First-principles data

orthorhombic NaLaAgSi3 [Fmmm, no. 69] by DFT (r2SCAN) → mass per unit volume 4.39 g/cm^3, energy relative to competing phases -5 meV atom⁻¹, cohesive energy of the solid 4.06 eV/atom, DOS at EF 0.12 per eV per atom
cubic Y15WAu16 [Fm-3m, no. 225] by DFT (r2SCAN) → mass per unit volume 10.70 g/cm^3, energy relative to competing phases 141 meV atom⁻¹, cohesive energy of the solid 4.68 eV/atom, DOS at EF 0.45 per eV per atom
orthorhombic Y2Ir2Ga [Immm, no. 71] by DFT-PBEsol → mass per unit volume 10.69 g/cm^3, DOS at EF 0.55 per eV per atom
Ca19Ag8N7 [Fm-3m] by DFT (r2SCAN) → mass per unit volume 3.77 g/cm^3, energy relative to competing phases 54 meV atom⁻¹, cohesive energy of the solid 3.44 eV/atom, DOS at EF 0.55 per eV per atom
orthorhombic Rb2CdGeSe4 [Fddd, no. 70] by DFT (r2SCAN) → mass per unit volume 4.14 g/cm^3, energy relative to competing phases 0 meV atom⁻¹, cohesive energy of the solid 3.03 eV/atom
monoclinic Pd13Ge2 [C2/m, no. 12] by DFT (r2SCAN) → mass per unit volume 11.36 g/cm^3, energy relative to competing phases 38 meV atom⁻¹, cohesive energy of the solid 4.28 eV/atom, DOS at EF 0.72 per eV per atom
TiSi [P63/mmc] by DFT (r2SCAN) → mass per unit volume 3.80 g/cm^3, cohesive energy of the solid 5.12 eV/atom, DOS at EF 0.313 per eV per atom; vs expt.: TiSi (Pnma): density = 4.21 g/cm³ (X-ray)
orthorhombic Sc2Ni2Ge3 [Cmcm, no. 63] by DFT (r2SCAN) → mass per unit volume 6.42 g/cm^3, energy relative to competing phases 16 meV atom⁻¹, cohesive energy of the solid 4.86 eV/atom, DOS at EF 0.45 per eV per atom